## ordered Mg0.75Hg0.25S in Cmmm
HSE06 hybrid DFT results
calculated largest eigenvalue gap in the neighborhood of the Fermi level: 1.129 eV
calculated HOMO-LUMO gap: 1.129 eV

## LaRh2PtB in P2/m, substitutional Y impurity at the La site (Y_{La}), 1 out of 6
PET-OMat-S (machine-learned potential) results
energy of substitution: -0.46 eV

## AgBS2 in P21
HSE06 hybrid DFT results
calculated E_gap: 2.14 eV

## Mg2ScZn in I4/mmm, (100) surface, 11.3 Å film
r2SCAN meta-GGA results
workfunction: 3.67 eV

## SrV3O7 in Pmmn, substitutional Nb impurity at the vanadium site (Nb_{V}) (9-fold site), 1 out of 12
GGA-PBEsol results
remark: doubtful: the cell's symmetry or starting geometry may have kept it from a lower structure
energy of substitution: 0.14 eV

## KRuS3 in R-3m
MS2 results
remark: doubtful: it includes the strain energy of another functional's geometry
E_form: -0.60 eV atom⁻¹

## Al2GeS(110) surface in I-42d, film 9.9 angstroms in thickness
HSE06 hybrid DFT results
electron affinity: 4.38 eV

## MoNi2(10-11) surface in P6/mmm, film 10.2 angstroms in thickness
GGA-PBEsol results
E_surf: 2.93 J m⁻²

## Mg2Pt4Pd2B in I4/mmm
PET-OMAD-S (machine-learned potential) results
remark: without LO-TO splitting
ω_max(Γ): 668 cm⁻¹

## MgV4GaC2 in P-6m2, (11-20) surface, 4.4 Å film
GGA-PBEsol results
E_surf: 2.66 J m⁻²

## CaMgGe(100) surface in P4/nmm, film 13.1 angstroms in thickness
HSE12s results
ionization energy: 3.40 eV

## Ta4MoWCo10 in Fmmm
r2SCAN meta-GGA results
mean interatomic distance between molybdenum and its 12 nearest neighbouring atoms: 2.661 Å